DFT results

Calculations on CsAu (caesium auride) (Cmcm, orthorhombic) with HSEsol yield a net magnetization of 0.0 μB/atom.